When ZrCo₅ in F4̄3m is calculated with SevenNet-l3i5 (machine-learned potential), the speed of sound (longitudinal, polycrystalline) is 5.649 km/s, the S-wave velocity of the polycrystalline material is 2.649 km/s and the Debye temperature (elastic) is 379.8 K. When CoCd₂ in Fddd is calculated with GGA-PBEsol, the cell volume per atom is 17.1 Å³ per atom. We ran r²SCAN on HfV₂WO₁₀ in P4 (at 7.5 GPa) and found that its relative volume change is -11.80 %. When TiFe2In in P4/mmm is calculated with BEEF-vdW, the orbital magnetic moment of the most magnetic element is 0.026 μ_B. When Ta2N in P-31m (-1.2% uniaxial strain along [1-100]) is calculated with HSE, the D(E) averaged from about 0.2 eV below to about 0.2 eV above E_F is 0.264 states/eV per atom, the strain energy E_s is 2.348 meV atom⁻¹ and the uniaxial stress (tension positive) is -4.743 GPa. We ran r²SCAN on K₂MoOCl₅ (potassium oxopentachloromolybdate(V)) in I4mm (-3% uniaxial strain along [100]) and found that its magnetization M is 0.11 Bohr magnetons per atom. We ran OFR2 on Ag₂FeCuP₂O₈ in P4̄ (on the lattice of Ag2FeCuAs2O8) and found that its magnetization M is 0.36 Bohr magnetons per atom. When CoPS (cobalt phosphosulfide) in Pmn2₁ is calculated with HSE, the photon energy at which the absorption coefficient reaches 10 μm⁻¹ is 2.368 eV, the reflectance R at λ = 589 nm is 36.37 %, the real refractive index (589 nm) is 4.025, the absorption index k at 589 nm is 0.231, the real refractive index (193 nm) is 2.420 and the absorption index k at 193 nm is 1.906.